## hexagonal La2O3 (P-3m1), N on O's site next to a vacancy of La, charge +1, at a 4-fold site of O, C1 symmetry, local vibrational mode: the 3rd highest of 3
r2SCAN results
remark: its lab check passed, but had no case like this
isotope shift of the harmonic wavenumber (¹⁵N in place of ¹⁴N at the defect's N): -3.0 cm-1

## 4H-SiC, Ga–C defect pair (Ga_Si–C_Si), 4H polytype, charge -1, Cs symmetry, local vibrational mode: the 3rd highest of 4, in a phonon gap
r2SCAN results
remark: its lab check passed, but had no case like this
isotope shift of the harmonic wavenumber (¹³C in place of ¹²C at the defect's C): -2.7 cm-1

## zinc-blende GaP (F-43m), Mg on Ga's site next to interstitial H, charge 0, Cs symmetry, local vibrational mode: the highest of 6, mainly a stretch of P-H
r2SCAN results
remark: the cell may be too small; rough, as the stretch pulls hard on its neighbours
isotope shift of the harmonic wavenumber (D in place of the defect's H): -717.2 cm-1
harmonic H/D wavenumber ratio (D in place of the defect's H): 1.396

## low quartz (SiO2), vacancy–S defect pair (Va_Si–S_O), charge 0, C1 symmetry, local vibrational mode: the highest of 2, mostly of atoms other than the defect's S, in a phonon gap
r2SCAN results
remark: its lab check passed, but had no case like this; the defect's name may not fit its relaxed structure
isotope shift of the harmonic wavenumber (³⁴S in place of ³²S at the defect's S): -1.0 cm-1

## wurtzite GaN (P63mc), B on Ga's site next to Fe on Ga's site, charge 0, C1 symmetry, local vibrational mode: the 7th highest of 7, in a phonon gap
r2SCAN results
remark: its lab check passed, but had no case like this
isotope shift of the harmonic wavenumber (¹⁰B in place of ¹¹B at the defect's B): 4.2 cm-1